Formula & Space group & Case & Theory & Remark & WF [eV] \\
\hline
TaPd2(001) surface & I4/mmm & 8.4 Å film & HSEsol & - & 5.38 \\
ScTeI & - & P substituting for Te in a sheet, 1 in 12 & HSE06 & doubtful: the k-mesh, or the interpolation on it, may be too coarse & 5.46 \\
Y3Sn7(010) surface & Cmmm & 13.1 Å film & r2SCAN & - & 4.03 \\
AuSn2Sb & R3m & (11-20) surface, 4.1 Å film & r2SCAN & - & 4.79 \\
Ge4C(11-20) surface & R-3m & 3.7 Å film & vdW-DF2 & - & 4.90 \\
La3Co(001) surface & Pnma & 9.7 Å film & r²SCAN+rVV10 & - & 2.52 \\
LaRuIrB2(100) surface & I-4m2 & 5.9 Å film & SG4 & - & 4.15 \\
V2IrC(11-20) surface & R3m & 7.1 Å film & r2SCAN & - & 4.16 \\
SnBiSbTe4 & - & Pb-for-Bi substitution in a sheet, 1 in 4 & PBEsol & - & 5.10 \\
Ti2Ni3(001) surface & Cmcm & 4.3 Å film & r2SCAN & - & 4.24 \\
UMoC2(001) surface & Pnma & 5.5 Å film & SG4 & - & 4.64 \\
HfZrAg(110) surface & I4mm & 11.3 Å film & HSE06 & - & 3.70 \\
MoCu(101) surface & P4/mmm & 8.7 Å film & r²SCAN+SOC & - & 4.97 \\
Rh4Pt(001) surface & I4/m & 7.6 Å film & r2SCAN & - & 5.26 \\
ScNi8P2(001) surface & C2/m & 20.2 Å film & r2SCAN & - & 4.59 \\
RbKPt2O4(010) surface & Amm2 & 4.7 Å film & TM & doubtful & 2.99 \\